Computed values

We ran r2SCAN on r2SCAN+rVV10 geometries on a surface Al atom (bonded to 7 Al, and to O and Mo of the adsorbate; 0.1 Å below the adsorbate-free surface's top heavy atom; one of 2 alike) beside reacted MoO2Cl2 (split into ClMo (on Al), 2 × O (on Al) and Cl (on Al)) on pristine Al(111) (coverage 0.91 × 10¹⁴ cm⁻²) (remark: other products may be lower) and found that its net Bader charge of the aluminum atom in the ground state is 0.92 e and its Al Bader charge (core-hole state, incl. hole charge) is -0.73 e.
When ligand dissociation RuO(acac)* → acac* + RuO* on the (0001) facet of Ru (acac: acetylacetonate) is calculated with optB88-vdW//rev-vdW-DF2 (remark: this method puts whole depositions too far uphill), the reaction energy with each species adsorbed separately is 0.11 eV.
When interstitial Co in baddeleyite-type hafnium oxide (charge 0, spin 1/2, about C1 symmetry, nucleus: Hf with 7 O at 2.06 to 2.28 Å and 1 Co at 2.71 Å, 2.71 Å from the atom with the most spin) is calculated with HSE06, the atomic spin population (Voronoi partitioning) is -0.092 electrons, the l = 0 projected spin population in the atom's PAW sphere is -0.001 electrons, the p-projected spin magnetization within the atom's PAW sphere is -0.002 electrons and the d-orbital spin population in the atom's PAW sphere is -0.077 electrons.
We ran r2SCAN+rVV10 on (2,4-dimethylpentadienyl)(ethylcyclopentadienyl)ruthenium adsorbed on α-cristobalite SiO2(101) with 4.9 single silanols per nm² (non-dissociative adsorption, θ = 0.61 nm⁻²) and found that its d_min(Ru_ads···H_surf), nonbonded is 2.50 Å, its largest Δr(Ru–C) upon adsorption is 0.057 Å and its largest change in C-C bond length on adsorption is 0.011 Å.
We ran r2SCAN+rVV10 on wurtzite AlN with Zn on 8.33% of the cation sites and Ti on 8.33% of the cation sites ((0001) film at -3% biaxial strain, one quasi-random Al40Zn4Ti4N48 cell, single domain) (remark: not checked against measurements) and found that its piezoelectric tensor component e33 is 1.09 C m⁻², its piezoelectric tensor component e31 is -0.76 C m⁻², its piezoelectric tensor component e15 is -0.48 C m⁻² and its effective e31 of a clamped film is -1.08 C m⁻².
When SiI* → I* + Si* on the Si-terminated C54-TiSi2(111) surface is calculated with rev-vdW-DF2 (remark: not checked against measurements; the surface itself rearranges), the reaction energy with each species adsorbed separately is -0.17 eV.
When one O2 molecule on free-standing monolayer 1H-WSe2 with two Se vacancies, one in each face and as close as they can be is calculated with HSE06-D3(BJ) on r2SCAN+rVV10 geometries (remark: r2SCAN+rVV10 missed its lab check on the few such cases measured; one such state, which may not be the lowest), the energy relative to the free gas (dissociated and chemisorbed) is -8.71 eV.
We ran transition-state theory on HSE06-D3(BJ)//r2SCAN+rVV10 on H2 adsorbed on amorphous Si3N4 with 4.3 NH2 and 4.3 NH per nm², carrying the product of Ru(tmm)(CO)3 → Ru(tmm)(CO)2* + CO (slab cell with a surface area of 1.16 nm²) (remark: not checked against measurements; one patch of a glass that a learned potential made; the slab has a lower form) and found that its log10 of the molecular desorption rate constant in s⁻¹ at 150 °C is 12.9, its log10 of the molecular desorption rate constant in s⁻¹ at 250 °C is 12.9, its log10 of the molecular desorption rate constant in s⁻¹ at 350 °C is 13.0 and its log10 of the molecular desorption rate constant in s⁻¹ at 450 °C is 12.9.
When a Ga atom (bonded to 4 O; 2.79 Å from the defect) at interstitial H (charge -1; as a hydroxyl; nearest metals Zn at 2.4 Å, Zn at 2.5 Å, Zn at 2.6 Å, In at 2.6 Å and Ga at 2.8 Å) in amorphous InGaZnO4 is calculated with LAK on r2SCAN geometries (remark: such values missed their lab check; a learned potential made the glass; it may ionize in a larger cell; metals trap two of the electrons, and in HSE06 such forms are almost never as stable as charge +1), the ⁷¹Ga quadrupolar coupling constant C_Q is 14.3 MHz.
We ran HSE06 ΔSCF on r2SCAN geometries on a Ga atom (with a share of the trapped electrons; neighbours O at 1.85, 1.92 and 1.97 Å; nearest metal Ga at 2.41 Å; 2.47 Å from the defect) at interstitial H (charge -1; as a hydroxyl; nearest metals Ga at 2.4 Å, Ga at 2.5 Å, Ga at 2.5 Å, Ga at 2.6 Å and Ga at 2.9 Å) in amorphous Ga2O3 (remark: not checked against measurements; a learned potential made the glass; metals trap two of the electrons, and in HSE06 such forms are almost never as stable as charge +1; without the cell's charged background, about 0.2 eV higher per unit of positive charge) and found that its gallium 2p core-level binding energy minus its mean value in the film without defects is -0.27 eV.
We ran r2SCAN ΔSCF on r2SCAN+rVV10 geometries on a Cl atom (in Cl2P; bonded to P; one of 2 alike) of reacted PCl3 (split into Cl2P (on Si) and Cl (on Si)) on Si(100)-(2×1):H with H–Si–Si–H dimers (coverage 0.85 × 10¹⁴ cm⁻²) (remark: its lab check passed, but had no case like this; other products may be lower) and found that its Cl 2p3/2 XPS peak position on a binding-energy scale zeroed at the adsorbate-free surface's vacuum level and calibrated with one measured line is 204.16 eV.
When a Zn atom (bonded to 3 O and 1 H; to 4 O without the defect; 1.83 Å from the defect) at an O vacancy holding one H (charge +1; as H on metal; the missing O was bonded to 1 In and 3 Zn; nearest metals Zn at 1.9 Å, Zn at 1.9 Å, Zn at 1.9 Å, In at 2.4 Å and Zn at 3.4 Å) in amorphous 1:1:4 indium-gallium-zinc oxide is calculated with LAK on r2SCAN geometries (remark: such values missed their lab check; a learned potential made the glass), the ⁶⁷Zn C_Q is 26.2 MHz.
When V_OH defect (one H inside an O vacancy) in a-In-Sn-Zn-O with In:Sn:Zn = 3:1:2 (+1 charge state, H–In bond lengths 1.83 Å and 1.84 Å, shortest H···O distance 2.66 Å) is calculated with r2SCAN (remark: a learned potential made the glass; this method's wavenumbers just missed their lab check), the highest hydrogen mode frequency, harmonic is 1680 cm^-1 and the QB(H) is -0.41 e.
We ran r2SCAN on O on N's site at the prismatic stacking fault on (11-20) in AlN in P63mc (with a shift of 1/2[1-101], charge +1) and found that its QTAIM charge of O in the site adjacent to the fault plane is -1.79 e, its nearest-neighbour distance of O at the site closest to the fault plane is 1.878 Å, its QTAIM charge of O at a site remote from the fault is -1.80 e and its nearest-neighbor distance of O far from the fault is 1.954 Å.
When an O atom (bonded to 1 In, 1 Ga and 2 Zn; 3.80 Å from the defect) at interstitial H (charge -1; as a hydroxyl; nearest metals Zn at 2.5 Å, Zn at 2.5 Å, Zn at 2.5 Å, Ga at 3.2 Å and Ga at 3.2 Å) in amorphous In-Ga-Zn oxide (In:Ga:Zn = 1:2:1) is calculated with r2SCAN (remark: not checked against measurements; a learned potential made the glass; metals trap two of the electrons, and in HSE06 such forms are almost never as stable as charge +1; includes a lasting rearrangement of the glass; without the cell's charged background, about 0.2 eV higher per unit of positive charge; with the core hole its sign may differ), the initial-state O 1s binding energy relative to the average for oxygen in the defect-free film is -0.24 eV and the defect-induced initial-state shift in the O 1s binding energy of the same atom is 0.63 eV.
When the gas-phase reaction ZnCl(NHiPr) → ZnCl(NH2) + propene is calculated with ωB97M(2)//PBE0-D3(BJ) (remark: not checked against measurements), the reaction enthalpy ΔHr at T = 298 K is 68.0 kJ/mol.
We ran rev-vdW-DF2 on adsorbed N atom on O-precovered Ir(111), O precoverage 9.7 × 10¹⁴ cm⁻² (lateral cell area: 1.03 nm²) (remark: this method missed its lab check on clean surfaces; the layer rearranges into a higher form than its reference, and a lower one may exist; the search may have missed a lower arrangement of the layer) and found that its energy of formation from NH3(g) and H2(g) is 2.05 eV and its coverage-induced change in adsorption energy from the clean surface (positive if weaker) is 1.56 eV.
We ran PBEsol on vacancies created by randomly removing Al atoms in copper dialuminide (CuAl2) in I4/mcm, No. 140 (2.9 defects per 100 lattice sites, i.e. 4% of the Al sublattice) and found that its minimum Cu–Cu nearest-neighbor distance is 2.36 Å, its shortest Cu–Al distance is 2.48 Å and its minimum Al–Al nearest-neighbor distance is 2.65 Å.
We ran harmonic transition-state theory on RPBE//rev-vdW-DF2 on CH3CH2CH2CH3* → CH3CH2CH2CH2* + H* on Al/Ir-terminated IrAl(110) and found that its log10 of the reverse rate constant in s⁻¹ at 300 °C, per site at unit coverages is 6.7 and its log10 of the reactive sticking probability at 300 °C is -12.9.
We ran r2SCAN+rVV10 on NF3/Si0.5Ge0.5(100)-p(2×2), bare surface, buckled dimers (non-dissociative adsorption, θ = 0.82 nm⁻²) (remark: one random arrangement of the alloy; at best metastable, as a reacted form is lower in r2SCAN+rVV10) and found that its shortest N-Si bond length between adsorbate and surface is 2.27 Å and its largest Δr(F–N) upon adsorption is -0.014 Å.
When the gas-phase reaction TiCl3Br → TiCl2Br + Cl is calculated with a collision-limit estimate on r2SCAN-D4//PBE0-D3(BJ) (remark: not checked against measurements), the log10 of an upper bound on the high-pressure rate constant in s⁻¹ at 200 °C is -27.2, the log10 of an upper bound on the high-pressure rate constant in s⁻¹ at 300 °C is -19.5 and the log10 of an upper bound on the high-pressure rate constant in s⁻¹ at 400 °C is -14.0.
When the gas-phase unimolecular decomposition of the VOF cation to VF + O⁺ is calculated with ωB97M-V//ωB97X-D3(BJ) (remark: not checked against measurements), the E_diss at 0 K is 11.19 eV.
We ran B2GP-PLYP-D3(BJ)//ωB97X-D3(BJ) on the gas-phase dissociative electron attachment e⁻ + GaMe2(StBu) → GaMe2 + StBu⁻ (remark: not checked against measurements) and found that its thermochemical threshold at 0 K is 1.68 eV.
When the reaction in water of the OH⁻ anion with the silicon nitride model compound Si(NH2)F2-NHSiH3 to break the Si–N bond (explicit solvation by 3 further H2O, 1 mol dm⁻³ etchant, by an associative mechanism) is calculated with ωB97M-V/C-PCM//B3LYP-D4 (remark: this method missed its lab check; the change with temperature is unreliable; ωB97M-V's Si-N barriers are far below those from measured etch rates), the log10 of the Eyring rate constant per bond (s⁻¹) at 80 °C and 1 M etchant is 5.1.